Calculated properties

crystal & case & theory & remark & result \\
\hline
3-atom ruthenium cluster on the (111) surface of platinum & most stable configuration found, no reaction with the surface & RPBE & the same calculation in r2SCAN+rVV10 missed its lab check; its magnetic state differs between methods & energy per atom to break the cluster up completely into isolated adatoms on the surface 0.43 eV; reaction energy for cluster(N) → cluster(N−1) + isolated adatom, all adsorbed 0.79 eV; energy per metal atom referenced to the bulk phase of the metal 1.48 eV; mean adsorption energy per atom relative to free atoms (positive = exothermic) 4.50 eV \\
6-atom tantalum nucleus on α-cristobalite SiO$_{2}$(101) bearing 4.9 single (non-geminal) silanols per nm² & most stable configuration found, no reaction with the surface & HSE06+D3(BJ)//r2SCAN+rVV10 & the same calculation in r2SCAN+rVV10 missed its lab check; may include a change of the surface itself; rests on an intact structure that is metastable against reacting with the surface & energy per atom to break the cluster up completely into isolated adatoms on the surface 3.83 eV; mean adsorption energy per atom relative to free atoms (positive = exothermic) 4.98 eV; energy required to break up into separate 4- and 2-atom clusters on the surface 6.52 eV \\
Ti_6 on TiN(111) whose next N layer is fully replaced by O & most stable configuration found, no reaction with the surface & r2SCAN+rVV10 & this method missed its lab check; its magnetic state differs between methods; an idealized termination & energy per atom to break the cluster up completely into isolated adatoms on the surface -0.81 eV; energy per metal atom referenced to the bulk phase of the metal 0.43 eV; mean adsorption energy per atom relative to free atoms (positive = exothermic) 4.44 eV; energy required to break up into separate 3- and 3-atom clusters on the surface -1.18 eV \\
a 3-atom Ni cluster on a free monolayer of MoS2, with one top S in 16 missing & lowest form found, unreacted with the surface & DFT (PBEsol) & the same calculation in r2SCAN+rVV10 missed its lab check; each separated part has a vacancy of its own & energy per atom to break the cluster up completely into isolated adatoms on the surface -0.21 eV; reaction energy for cluster(N) → cluster(N−1) + isolated adatom, all adsorbed 0.14 eV \\
a 2-atom Co cluster on bare β-Si3N4(0001) & lowest form found, unreacted with the surface & DFT (PBEsol) & the same calculation in r2SCAN+rVV10 missed its lab check; the surface is metastable, as it has a lower form & energy per atom to break the cluster up completely into isolated adatoms on the surface -0.01 eV; reaction energy for cluster(N) → cluster(N−1) + isolated adatom, all adsorbed -0.02 eV; energy per metal atom referenced to the bulk phase of the metal 0.71 eV; mean adsorption energy per atom relative to free atoms (positive = exothermic) 5.11 eV \\
5-atom platinum cluster on the (111) surface of aluminum & most stable configuration found, no reaction with the surface & r2SCAN+rVV10 & this method missed its lab check; a larger cell may hold a lower, longer shape; rests on an intact structure that is metastable against reacting with the surface & energy per atom to break the cluster up completely into isolated adatoms on the surface 0.14 eV; reaction energy for cluster(N) → cluster(N−1) + isolated adatom, all adsorbed 0.26 eV; energy per metal atom referenced to the bulk phase of the metal -0.45 eV; mean adsorption energy per atom relative to free atoms (positive = exothermic) 6.56 eV; energy required to break up into separate 3- and 2-atom clusters on the surface 0.10 eV \\
cluster of 3 Pd atoms on the clean β-Mo$_{2}$N(001) surface & most stable configuration found, no reaction with the surface & RPBE & the same calculation in r2SCAN+rVV10 missed its lab check & energy per atom to break the cluster up completely into isolated adatoms on the surface -0.25 eV; mean adsorption energy per atom relative to free atoms (positive = exothermic) 3.08 eV \\
5-atom platinum cluster on the (110) surface of tungsten & most stable configuration found, no reaction with the surface & r2SCAN+rVV10 & this method missed its lab check & energy per atom to break the cluster up completely into isolated adatoms on the surface 0.18 eV; reaction energy for cluster(N) → cluster(N−1) + isolated adatom, all adsorbed 0.30 eV; energy per metal atom referenced to the bulk phase of the metal -0.95 eV; mean adsorption energy per atom relative to free atoms (positive = exothermic) 7.06 eV; energy required to break up into separate 3- and 2-atom clusters on the surface 0.49 eV \\
5-atom Co cluster on θ-TaN(0001) with a full layer of NH in the sites of the next N & most stable configuration found, no reaction with the surface & RPBE & the same calculation in r2SCAN+rVV10 missed its lab check; rests on an intact structure that is metastable against reacting with the surface; a cluster changed between flat and heaped in this method; an idealized termination; the flat form isn't level & energy per atom to break the cluster up completely into isolated adatoms on the surface 0.42 eV; reaction energy for cluster(N) → cluster(N−1) + isolated adatom, all adsorbed 0.29 eV; energy per metal atom referenced to the bulk phase of the metal 1.94 eV; mean adsorption energy per atom relative to free atoms (positive = exothermic) 2.41 eV; energy required to break up into separate 3- and 2-atom clusters on the surface 0.04 eV \\
a 4-atom Rh cluster on hydroxylated α-Al2O3(0001), with 15.3 bridging OH per nm² & lowest form found, unreacted with the surface & rev-vdW-DF2 & the same calculation in r2SCAN+rVV10 missed its lab check & energy per atom to break the cluster up completely into isolated adatoms on the surface 1.84 eV; reaction energy for cluster(N) → cluster(N−1) + isolated adatom, all adsorbed 2.80 eV; energy per metal atom referenced to the bulk phase of the metal 2.90 eV; mean adsorption energy per atom relative to free atoms (positive = exothermic) 3.21 eV; energy required to break up into separate 2- and 2-atom clusters on the surface 3.41 eV \\
Co_2/1T-PtSe$_{2}$ (monolayer) & most stable configuration found, no reaction with the surface & HSE06+D3(BJ)//r2SCAN+rVV10 & the same calculation in r2SCAN+rVV10 missed its lab check; rests on an intact structure that is metastable against reacting with the surface; the program warned about an electronic state & energy per atom to break the cluster up completely into isolated adatoms on the surface 0.12 eV; reaction energy for cluster(N) → cluster(N−1) + isolated adatom, all adsorbed 0.24 eV \\
2-atom platinum cluster on the (100) surface of copper & most stable configuration found, no reaction with the surface & r2SCAN+rVV10 & this method missed its lab check & energy per atom to break the cluster up completely into isolated adatoms on the surface 0.11 eV; reaction energy for cluster(N) → cluster(N−1) + isolated adatom, all adsorbed 0.23 eV; energy per metal atom referenced to the bulk phase of the metal 0.59 eV; mean adsorption energy per atom relative to free atoms (positive = exothermic) 5.52 eV \\
2-atom silver cluster on the (111) surface of iridium & most stable configuration found, no reaction with the surface & RPBE & the same calculation in r2SCAN+rVV10 missed its lab check & energy per atom to break the cluster up completely into isolated adatoms on the surface 0.00 eV; reaction energy for cluster(N) → cluster(N−1) + isolated adatom, all adsorbed 0.01 eV; energy per metal atom referenced to the bulk phase of the metal -0.03 eV; mean adsorption energy per atom relative to free atoms (positive = exothermic) 2.04 eV \\
6-atom Mn nanocluster on ML h-BN & most stable configuration found, no reaction with the surface & DFT (PBEsol) & the same calculation in r2SCAN+rVV10 missed its lab check; a cluster changed between flat and heaped in this method & energy per atom to break the cluster up completely into isolated adatoms on the surface 2.02 eV; mean adsorption energy per atom relative to free atoms (positive = exothermic) 2.10 eV; energy required to break up into separate 4- and 2-atom clusters on the surface 5.10 eV; energy required to break up into separate 3- and 3-atom clusters on the surface 5.90 eV \\
a 3-atom Mo cluster on bare Si0.5Ge0.5(100), with buckled dimers (p(2×2)) & lowest form found, unreacted with the surface & rev-vdW-DF2 & the same calculation in r2SCAN+rVV10 missed its lab check; may include a change of the surface itself; an atom lies within the surface; rests on an intact structure that is metastable against reacting with the surface & energy per atom to break the cluster up completely into isolated adatoms on the surface 0.77 eV; reaction energy for cluster(N) → cluster(N−1) + isolated adatom, all adsorbed 1.28 eV; energy per metal atom referenced to the bulk phase of the metal 1.50 eV; mean adsorption energy per atom relative to free atoms (positive = exothermic) 5.26 eV \\
a 2-atom Ni cluster on Si(111), with one H on each top Si atom & lowest form found, including any reaction with the surface & DFT (PBEsol) & the same calculation in r2SCAN+rVV10 missed its lab check; an atom lies within the surface; includes the cost of raising sunken adatoms to the surface; it reacts with the surface, and a lower structure may well be missing & energy per atom to break the cluster up completely into isolated adatoms on the surface -0.17 eV \\